DFT results

Formula, Case, Method, Remark, E_abs for hole photoemission to the valence band from q = +3 (vertical) [eV]
m-hafnium oxide, "N at the O position (NO), on the O site with 3 Hf neighbours at a mean 2.08 Å, net spin 0 μB at charge +3 and 1 μB at charge +2, in a metastable form at charge +2", DD-r²SCAN, one charge is never the lowest (negative U); a lower electronic state was found; the host also self-traps holes; such values missed their lab check, 5.92